DFT results

| Crystal | Space group | System | Theory | Remark | Result |
|---|---|---|---|---|---|
| SiF2I/RuSi(110) (CsCl-type, Ru/Si-terminated) | - | - | RPBE//rev-vdW-DF2 | the same calculation in rev-vdW-DF2 missed its lab check | reaction energy of formation from gaseous HF, SiH4, HI and H2 -3.75 eV |
| isolated neutral Ba–Ir atom pair | - | lowest electronic state found, relative to the separated-atom limit | scalar-relativistic MP2 | not checked against measurements; lacks spin-orbit coupling, which matters here; far from CCSD(T), as second order isn't enough | energy relative to the separated atoms at R = 1.8 Å 1.542 eV; energy relative to the separated atoms at R = 2 Å -3.287 eV |
| underdense amorphous InGaZnO4 of density 5.53 g/cm³ | - | Ga atom (bonded to 4 O; 3.88 Å from the defect) at an O vacancy holding two H (charge 0; as two H on metals; the missing O was bonded to 1 In, 1 Ga and 1 Zn; nearest metals Zn at 2.6 Å, In at 2.6 Å, Ga at 2.7 Å, Zn at 2.9 Å and Zn at 3.2 Å) | DFT-r2SCAN | such values missed their lab check; a learned potential made the glass; the sign means little, as η is near 1 | C_Q(⁷¹Ga) -16.9 MHz; EFG asymmetry parameter η 0.98 |
| Si | - | Sb-vacancy complex, charge state -2, total spin 1/2, approximate point group D3d (-3m) | PBEsol on HSE06 geometries | probably depends on the cell's size; sensitive to the k-mesh | total antimony spin population 0.06 electrons; total silicon spin population 0.94 electrons |
| SiF adlayer on the Si-terminated Mo3Si(110) surface | - | supercell area of 1.35 nm² | r²SCAN+rVV10//rev-vdW-DF2 | not checked against measurements | average formation energy per adsorbate at a coverage of 0.7 nm⁻², relative to gas-phase HF, SiH4 and H2 -1.74 eV; average formation energy per adsorbate at a coverage of 3.0 nm⁻², relative to gas-phase HF, SiH4 and H2 -1.86 eV; average formation energy per adsorbate at a coverage of 5.9 nm⁻², relative to gas-phase HF, SiH4 and H2 -1.72 eV; average formation energy per adsorbate at a coverage of 8.9 nm⁻², relative to gas-phase HF, SiH4 and H2 -1.61 eV; average formation energy per adsorbate at a coverage of 11.8 nm⁻², relative to gas-phase HF, SiH4 and H2 -1.43 eV |
| 4H-SiC | P63mc, #186 | defect pair of an O interstitial and a N interstitial, 4H polytype, charge 0, spin 1/2, about Cs symmetry, nucleus: C with 4 Si at 1.84 to 1.91 Å, 2.67 Å from the atom with the most spin, mean of 2 alike | DFT-HSE06 | this charge is never the stable one | smallest-magnitude principal component of the carbon-13 HFC tensor 10.7 MHz; intermediate-magnitude principal value of the ¹³C hyperfine tensor 10.8 MHz; largest-magnitude principal value of the ¹³C hyperfine tensor 17.5 MHz; core spin-polarisation contribution to the ¹³C Fermi contact term -1.88 MHz |
| 2H-MoS2 | P63/mmc, #194 | Hf-on-Mo substitution | DFT-HSE06 | spin-orbit coupling matters here, and is left out; less sure for a partly filled d or f shell | (-1/0) charge transition level above the VBM 0.21 eV; (-1/0) charge transition level below the CBM 1.23 eV; (-2/-1) charge transition level above the VBM 0.73 eV; (-2/-1) charge transition level below the CBM 0.72 eV |
| the gas-phase dissociation SiHF2 → SiF2 + H | - | - | r²SCAN-D4//ωB97X-D3(BJ) | not checked against measurements | energy required to break the bond at T = 0 K 1.99 eV |